Calculated properties

HSE06@PBE gives a sheet of SnGeBi4Te8 (P-1) (2 layers) a valence band maximum below the vacuum level of 5.1 eV.